Calculated properties

orthorhombic dicalcium stannide (001) deposited on cubic zinc sulfide (100) was studied in r2SCAN+rVV10 with HSE06 band edges, where its valence-band edge of Ca2Sn above that of ZnS equals 2.51 eV and its conduction-band edge of Ca2Sn above that of ZnS equals -0.513 eV.
a rhodium (111) coating on lead fluoride (111) (fluorite structure) was studied in r2SCAN+rVV10 with HSE06 band edges, where its electron Schottky barrier equals 2.70 eV.
cubic gallium antimonide (100) deposited on cubic silicon (100) was studied in r2SCAN+rVV10 with HSE06 band edges, where its valence-band edge of GaSb above that of Si equals 0.425 eV and its conduction-band edge of GaSb above that of Si equals -0.0759 eV. Experimentally, the interface of Si with GaSb has a valence band offset of 0.05 eV (Si's edge is the higher, Si overlayer on f substrate, photoemission) and a conduction band offset of 0.49 eV (Si's edge is the higher, (110) face, amorphous Si on GaSb(110), staggered gaps, photoemission).
Within r2SCAN+rVV10 with HSE06 band edges, cubic Mo3Ge (100) on an orthorhombic ruthenium diantimonide (101) substrate (remark: this method failed a lab check: a barrier's change between two metals on one substrate) is found to have an electron Schottky barrier of 0.469 eV and a hole Schottky barrier of 0.0530 eV.
rhombohedral Sr2Hf7O16 [R-3] was studied in DD-r2SCANH with spin-orbit coupling, where its calculated band-gap energy equals 7.11 eV.
Within r2SCAN+rVV10, rhombohedral In6WO12 (12-3-1) covered by orthorhombic Nb3B4 (001) is found to have a shortest nearest-neighbor distance across the interface of 2.04 Å and an interfacial dipole of -0.0940 eV.
tetragonal copper gallium sulfide (101) covered by cubic copper (111) was studied in r2SCAN+rVV10 (remark: this method failed a lab check: work of separation), where its work of separation per unit area equals 1.32 J m-2.
tetragonal zirconium germanate (001) covered by cubic strontium telluride (100) was studied in r2SCAN+rVV10, where its work of separation per unit area equals 0.772 J m-2, its shortest nearest-neighbor distance across the interface equals 2.67 Å and its interfacial dipole equals -0.723 eV.
tetragonal praseodymium oxychloride (001) covered by orthorhombic platinum silicide (011) was studied in r2SCAN+rVV10, where its shortest nearest-neighbor distance across the interface equals 2.34 Å and its interfacial dipole equals 0.502 eV.
Within r2SCAN meta-GGA, a GaZr gate electrode on a-Al2O3 (remark: a learned potential made the glass; this method failed a lab check: effective work function on HfO₂) is found to have an effective workfunction Φ_eff of 3.80 eV.
Within r2SCAN+rVV10 with HSE06 band edges, rhombohedral barium titanate (11-20) deposited on cubic barium stannate (100), coincidence cell 2 is found to have a valence-band edge of BaTiO3 above that of BaSnO3 of -1.09 eV and a conduction-band edge of BaTiO3 above that of BaSnO3 of -0.00593 eV.
Within r2SCAN+rVV10 with HSE06 band edges, tetragonal Y2BiO2 (001) on a monoclinic InGa3N4 (010) [wurtzite (11-20)] substrate (remark: this method failed a lab check: a barrier's change between two metals on one substrate) is found to have an electron Schottky barrier of 0.470 eV and a hole Schottky barrier of 1.72 eV.
the ML MoSi2N4/1T-TaS2 interface was studied in r2SCAN+rVV10 with HSE06 band edges (remark: this method failed a lab check: a barrier's change between two contacts, against spectra), where its electron Schottky barrier equals 1.57 eV and its hole Schottky barrier equals 0.811 eV.
Within r2SCAN meta-GGA, an AlMg gate electrode on a-HfO2 (remark: a learned potential made the glass; this method failed a lab check: effective work function on HfO₂) is found to have an effective workfunction Φ_eff of 3.43 eV.
Within r2SCAN+rVV10, Fm-3m TbTe(100) on R3m BaTiO3(11-20) is found to have a shortest nearest-neighbor distance across the interface of 2.10 Å and an interfacial dipole of -0.239 eV.
Within r2SCAN+rVV10 with HSE06 band edges, tetragonal InGaP2 (100) [zincblende (110)] deposited on cubic sodium selenide (110) is found to have a valence-band edge of InGaP2 above that of Na2Se of 1.36 eV and a conduction-band edge of InGaP2 above that of Na2Se of 0.193 eV.
Within r2SCAN+rVV10 with HSE06 band edges, F-43m BN(110) on F-43m CdSe(110) is found to have a valence-band edge of BN above that of CdSe of -1.18 eV and a conduction-band edge of BN above that of CdSe of 3.22 eV.
Within r2SCAN+rVV10 with HSE06 band edges, 1L-indium monoselenide/1L-tungsten diselenide is found to have a conduction-band edge of InSe above that of WSe2 of -0.522 eV.
hexagonal SrAgP (0001) covered by cubic ruthenium ditelluride (111) was studied in r2SCAN+rVV10, where its work of separation per unit area equals 1.72 J m-2, its shortest nearest-neighbor distance across the interface equals 2.27 Å and its interfacial dipole equals 0.300 eV.
Within r2SCAN+rVV10, cubic gold (111) covered by rhombohedral antimony (0001), coincidence cell 2 is found to have a work of separation per unit area of 1.14 J m-2, a shortest nearest-neighbor distance across the interface of 2.65 Å and a Φ(Sb) − Φ(Au) of -0.730 eV.
Within r2SCAN+rVV10, cubic rubidium fluoride (100) covered by cubic platinum diarsenide (100) is found to have a work of separation per unit area of 0.243 J m-2, a shortest nearest-neighbor distance across the interface of 3.49 Å and an interfacial dipole of 0.690 eV.
Within HSE06 with r2SCAN's spin-orbit shift, 1L-molybdenum ditelluride/1L-molybdenum sulfide selenide is found to have a calculated Eg(MoSeS) of 1.94 eV and a calculated Eg(MoTe2) of 1.37 eV.
1L-magnesium chloride/1L-W0.25Mo0.75Se2 was studied in HSE06 with r2SCAN's spin-orbit shift, where its calculated Eg(Mo0.75W0.25Se2) equals 1.78 eV and its calculated Eg(MgCl2) equals 7.44 eV.
orthorhombic barium zinc fluoride (010) deposited on hexagonal molybdenum diselenide (0001) was studied in r2SCAN+rVV10 with HSE06 band edges, where its valence-band edge of BaZnF4 above that of MoSe2 equals -3.71 eV and its conduction-band edge of BaZnF4 above that of MoSe2 equals 2.05 eV.